Simulation summary

| Compound | Symmetry | Case | Method | Remark | Volume [Å³/atom] |
|---|---|---|---|---|---|
| CdSr2MnO5 | Immm, No. 71 | - | r2SCAN | not the ground state | 13.5 |
| CTe2 | Ibam | started as Ibam | r²SCAN+rVV10 | - | 33.3 |